Simulation summary

Rb2Li2TiS4 (P4_2/mcm, #132); r2SCAN+rVV10; size of the Li NMR quadrupolar coupling CQ: 0.057 MHz; position of the highest-frequency peak in the lithium NQR spectrum: 0.029 MHz; electric field gradient Vzz at Ti: 0.28 ×10²¹ V/m²; EFG asymmetry parameter η at the Ti site: 0.00; size of the Ti NMR quadrupolar coupling CQ: 1.66 MHz; position of the highest-frequency peak in the titanium NQR spectrum: 0.356 MHz
Sr2Ti2SbAsOF2 (I4mm); r2SCAN; size of the Sb NMR quadrupolar coupling CQ: 128 MHz; position of the highest-frequency peak in the antimony NQR spectrum: 38.3 MHz; electric field gradient Vzz at As: -2.58 ×10²¹ V/m²; EFG asymmetry parameter η at the As site: 0.00; size of the As NMR quadrupolar coupling CQ: 19.4 MHz; position of the highest-frequency peak in the arsenic NQR spectrum: 9.68 MHz
ScMnRu2 (P4/mmm, #123); r2SCAN; size of the Mn NMR quadrupolar coupling CQ: 0.955 MHz; position of the highest-frequency peak in the manganese NQR spectrum: 0.287 MHz; electric field gradient Vzz at Ru: -2.20 ×10²¹ V/m²; EFG asymmetry parameter η at the Ru site: 0.84; size of the Ru NMR quadrupolar coupling CQ: 24.5 MHz; position of the highest-frequency peak in the ruthenium NQR spectrum: 6.65 MHz
SrVOF5 (Pbcm, #57); r2SCAN; size of the V NMR quadrupolar coupling CQ: 8.66 MHz; position of the highest-frequency peak in the vanadium NQR spectrum: 1.85 MHz; electric field gradient Vzz at O: -3.68 ×10²¹ V/m²; EFG asymmetry parameter η at the O site: 0.05; size of the O NMR quadrupolar coupling CQ: 2.28 MHz; position of the highest-frequency peak in the oxygen NQR spectrum: 0.683 MHz
Sr2Zn4GaSi3 (P-4m2, #115); r2SCAN; size of the Ga NMR quadrupolar coupling CQ: 42.2 MHz; position of the highest-frequency peak in the gallium NQR spectrum: 21.1 MHz
BaZn9Al4 (I4/mcm, #140); r2SCAN; size of the Al NMR quadrupolar coupling CQ: 1.79 MHz; position of the highest-frequency peak in the aluminum NQR spectrum: 0.532 MHz
KInPuCl5 (P-1); r2SCAN+U; size of the In NMR quadrupolar coupling CQ: 55.8 MHz; position of the highest-frequency peak in the indium NQR spectrum: 8.59 MHz
MoOF (C2/m, #12); r2SCAN+U+rVV10; size of the O NMR quadrupolar coupling CQ: 2.93 MHz; position of the highest-frequency peak in the oxygen NQR spectrum: 0.868 MHz; electric field gradient Vzz at F: -5.15 ×10²¹ V/m²; EFG asymmetry parameter η at the F site: 0.38
NbOBr3 (P-421m); r2SCAN+rVV10; size of the O NMR quadrupolar coupling CQ: 1.03 MHz; position of the highest-frequency peak in the oxygen NQR spectrum: 0.304 MHz
AgSeS2O8 (C2/m, #12); r2SCAN+rVV10; size of the S NMR quadrupolar coupling CQ: 9.26 MHz; position of the highest-frequency peak in the sulfur NQR spectrum: 4.81 MHz
RaAg2GeSe4 (I222); r2SCAN+rVV10; size of the Ge NMR quadrupolar coupling CQ: 4.45 MHz; position of the highest-frequency peak in the germanium NQR spectrum: 0.742 MHz; electric field gradient Vzz at Se: 29.4 ×10²¹ V/m²; EFG asymmetry parameter η at the Se site: 0.71
Sc3Ga2Al (P4/mmm, #123); r2SCAN; size of the Al NMR quadrupolar coupling CQ: 0.275 MHz; position of the highest-frequency peak in the aluminum NQR spectrum: 0.083 MHz